At the PET-MAD-S 1.6+D3(BJ) (machine-learned potential) level, trigonal Hf5S6Se4 (P-3m1) (P-3m1 site ordering, fraction of unlike pairs = 20%) shows a volume of 23 Å³/atom. At the PET-OMat-S (machine-learned potential) level, orthorhombic In2NP (Pmn21) shows a volume of 21 Å³/atom.